DFT results

Calculations on a Ge dangling bond back-bonded to three Ge atoms near the SiO₂/Ge(001) interface (1.1 Å into the Ge from interface 2, total charge +1, reaction: Ge-H + H on an anion → bare Ge + H2) with HSE06 (remark: one path at one site in one model; the reactants have a lower arrangement; not checked against measurements) yield an energy of the initial state relative to the neutral dangling bond alone, H2 in the gas and a hole at the valence edge of Ge of -0.18 eV.